Simulation summary

ZnBeO₂ (space group I-42d)
functional: r²SCAN+rVV10
formation energy per atom: -2.31 eV atom⁻¹

ZnAlAsSe (space group R3m)
functional: hybrid DFT (HSE06)
formation energy per atom: -0.74 eV atom⁻¹

zircon-type ScVO4 (space group I41/amd)
functional: r²SCAN+rVV10
formation energy per atom: -3.20 eV atom⁻¹

LaIrIn₅ (space group P4/mmm)
functional: DFT (r2SCAN)
formation energy per atom: -0.53 eV atom⁻¹

BeSc₂₈Zr₄N₃₂ (space group P-43m), spin-restricted
functional: DFT (r2SCAN)
formation energy per atom: -2.07 eV atom⁻¹

Ga2SnTe (space group I-42d)
functional: hybrid DFT (HSE06)
formation energy per atom: -0.20 eV atom⁻¹

KAg3Ga20S32 (space group I-42m)
functional: hybrid DFT (HSE06)
formation energy per atom: -0.76 eV atom⁻¹

GeSiTe₃ (space group C2/c)
functional: r²SCAN+rVV10
formation energy per atom: -0.03 eV atom⁻¹

Fe₄Pt₅ (space group I4/mmm)
functional: DFT (r2SCAN)
formation energy per atom: -0.25 eV atom⁻¹

Rb2KAlP2 (space group Ibam)
functional: r²SCAN+rVV10
formation energy per atom: -0.63 eV atom⁻¹

SrCa3Ni4(SO4)8 (space group C2)
functional: DFT (PBEsol)
formation energy per atom: -1.73 eV atom⁻¹

Ce₂Ir₁₂Si₇ (space group P-6)
functional: DFT (r2SCAN)
formation energy per atom: -0.89 eV atom⁻¹

BaCu₃Sb₂ (space group C2/m)
functional: r²SCAN+rVV10
formation energy per atom: -0.42 eV atom⁻¹

Fe₂₁Al₂B₆ (space group Fm-3m)
functional: revTPSS
formation energy per atom: -0.23 eV atom⁻¹

kesterite Cu₂BeSnSe₄
functional: DFT (r2SCAN)
formation energy per atom: -0.49 eV atom⁻¹

Ti₄RhAg (space group P4/mmm)
functional: DFT (r2SCAN)
formation energy per atom: -0.34 eV atom⁻¹